Calculated properties

1. CaNi2P4 [I4/mmm, No. 139]: DFT-r2SCAN unscreened plasma energy of free electrons 2.62 eV, least unscreened plasma energy over polarisations 2.23 eV, lowest plasmon 17.67 eV, sunlight absorbed by an opaque piece 56 %, daylight through a 10 nm film 35 %, width of hyperbolic range 0.00 eV